At the DFT (r2SCAN) level, EuCdB5O10 in P21/c, No. 14 shows a Eu a-axis RMS displacement at 298 K of 0.072 Å, an rms displacement of Eu along the b axis at 298 K of 0.078 Å, a 298 K rms displacement ⟨u_c²⟩^(1/2) of europium atoms of 0.072 Å, a Cd a-axis RMS displacement at 298 K of 0.091 Å, an rms displacement of Cd along the b axis at 298 K of 0.069 Å and a 298 K rms displacement ⟨u_c²⟩^(1/2) of cadmium atoms of 0.080 Å.